First-principles data

Au2AgZn in P4/mmm, (110) surface, 10.4 Å film by HSE12s (remark: doubtful) => work function Φ 4.45 eV
Pb5SSe2Te2 in C2/m, no. 12, (010) slab, film thickness 6.6 Å by optPBE-vdW => work function Φ 4.49 eV
SrAg3Ga in I4mm, no. 107, (100) slab, film thickness 9.4 Å by HSE06 => work function Φ 3.55 eV
SrTiSn3 in P6_3/mmc, no. 194, (11-20) slab, film thickness 10.4 Å by r²SCAN+SOC => work function Φ 4.14 eV
AgCu5 in P4/mmm, no. 123, (110) slab, film thickness 5.6 Å by BEEF-vdW => work function Φ 4.76 eV
LaAuGe in P-6m2, no. 187, (11-20) slab, film thickness 6.6 Å by PBEsol => work function Φ 3.82 eV
BaY2O2 in I4/mmm, no. 139, (101) slab, film thickness 7.7 Å by PBEsol => work function Φ 2.62 eV
Sc2RhGa3 in P6_3/mmc, no. 194, (10-10) slab, film thickness 13.6 Å by r²SCAN => work function Φ 3.49 eV
CrMn2Ga in P4/mmm, no. 123, (110) slab, film thickness 8.0 Å by PBEsol (remark: doubtful) => work function Φ 4.82 eV
TaTcIrAl in F-43m, (110) surface, 13.1 Å film by r²SCAN => work function Φ 4.68 eV
MoRu3Si2, (110) film, about 8 Å thick (on the ordered crystal's own axes) by MS1 => work function Φ 4.72 eV
LuPtP in P-6m2, (11-20) surface, 10.1 Å film by HSE06 => work function Φ 4.29 eV
MnZrS3 in P21/m, (001) surface, 14.4 Å film by optB86b-vdW => work function Φ 5.24 eV
Sr2PdAg in Fm-3m, no. 225, (110) slab, film thickness 13.2 Å by HISS => work function Φ 2.56 eV
ZrPdIn2 in Cmcm, no. 63, (110) slab, film thickness 8.1 Å by HSE06 => work function Φ 3.45 eV
Pd3Cu2 in P4/mmm, no. 123, (110) slab, film thickness 7.7 Å by HSEsol => work function Φ 5.10 eV